Simulation summary

With r²SCAN, we obtain for MgAuIn2 (space group Cmcm) a magnitude of e²qQ/h at the Au site of 59.5 MHz and a maximum gold nuclear quadrupole resonance (NQR) frequency of 31.2 MHz.
Calculations on TaRu2Pt (space group No. 123) with r²SCAN yield a magnitude of e²qQ/h at the Ru site of 10.1 MHz, a maximum ruthenium nuclear quadrupole resonance (NQR) frequency of 2.78 MHz, an electric field gradient (EFG) Vzz at platinum nuclei of -2.31 ×10²¹ V/m² and an asymmetry parameter of the electric field gradient at Pt of 0.00.
Calculations on SrAu2ZnIn (space group No. 119) with r²SCAN yield a magnitude of e²qQ/h at the Au site of 204 MHz and a maximum gold nuclear quadrupole resonance (NQR) frequency of 110 MHz.
Calculations on LiTl2HgCl5 (space group No. 36) with r2SCAN+rVV10 yield a magnitude of e²qQ/h at the Hg site of 126 MHz and a maximum mercury nuclear quadrupole resonance (NQR) frequency of 68.1 MHz.